Q: What does DFT-r2SCAN give for a near-interface O vacancy with 2 N substituted for 2 O beside it, for amorphous SiO2 on amorphous InGaZnO4 (d_int = 1.3 Å (in a-InGaZnO4, from interface #1)) (remark: one site in one model; a metastable level in HSE06; the glass itself may hold the carrier; includes a wider rearrangement of the stack; an unsure charge correction; the same calculation in HSE06 missed its lab check)?
A: The trap energy E_T − E_V for the +2/+1 transition, with respect to the a-InGaZnO4 valence band is 1.00 eV.

Q: What does DFT-r2SCAN give for an O vacancy near the interface of amorphous Al2O3 on amorphous InGaZnO4 (5.1 Å into the amorphous InGaZnO4 from interface 2, at a site bonded to 2 In + 2 Zn) (remark: one site in one model; a metastable level in HSE06; the glass itself may hold the carrier; not converged with the cell's size; the same calculation in HSE06 missed its lab check)?
A: The trap energy E_T − E_V for the +1/0 transition, with respect to the a-InGaZnO4 valence band is 1.14 eV.